Within HSE06 + SOC, hole transport in Sn2OF5 (space group C2/m) is found to have a Seebeck coefficient at 600 K (doping 1e+18 per cm³) of 762 μV/K, a Seebeck coefficient at 600 K (doping 1e+19 per cm³) of 564 μV/K, a Seebeck coefficient at 600 K (doping 1e+20 per cm³) of 366 μV/K and a Seebeck coefficient at 600 K (doping 1e+21 per cm³) of 165 μV/K.